First-principles data

wurtzite AlN with 25% Zn and 25% Sn on the cation sublattice, cell and ions relaxed to zero stress, one Al₂₄Zn₁₂Sn₁₂N₄₈ SQS cell, single ferroelectric domain | r²SCAN+rVV10 (remark: not checked against measurements) | elastic constant C11 308 GPa | elastic constant C12 125 GPa | elastic constant C13 100 GPa | elastic constant C33 319 GPa | elastic constant C44 82 GPa
Sn(NMe2)4 adsorbed on bare Si(100), with buckled dimers (p(2×2)), molecular adsorption, coverage 0.85 nm⁻² | r²SCAN+rVV10 (remark: at best metastable, as a reacted form is lower in r2SCAN+rVV10) | deformation energy of the surface 0.60 eV | deformation energy of the adsorbate 1.07 eV | interaction energy of the deformed adsorbate and surface -3.67 eV | nonlocal dispersion term of the adsorption energy -0.77 eV
two-atom system of uncharged Ne and Zr in free space, spin-polarized (unrestricted), lowest state found | scalar-relativistic MP2 (remark: unlike r2SCAN's) | net number of unpaired spins (2.2 Å apart) 2 | net number of unpaired spins (2.4 Å apart) 2 | net number of unpaired spins (2.6 Å apart) 2 | net number of unpaired spins (2.8 Å apart) 2
freestanding (110)-oriented tetragonal ZrO₂ (P42/nmc) thin film with a thickness of 6 cation layers, hkl for a 3.6 × 3.6 × 5.2 Å cell, surface substitution of 1 × (2 N for 3 O) per 26 Å² cell per side | PBEsol on r²SCAN+rVV10 geometries (remark: not checked against measurements) | energy of the crystal that it was cut from relative to the bulk monoclinic (P21/c) phase 78.7 meV per cation